DFT results

FeTa₃S₆ (P6₃22), non-spin-polarized
functional: DFT (r2SCAN)
remark: doubtful: it includes the strain energy of another functional's geometry
total energy with respect to the ferromagnetically initialised solution: 144.3 meV per Fe atom

Mo3ReS8 (Pmm2), -4.5% biaxial strain in the (010) plane
functional: PBE+D3(BJ)
remark: doubtful: the average over energy may be far from the value at the Fermi level itself, and can even change the other way
DOS near EF (about ±0.4 eV): 0.213 states/eV per atom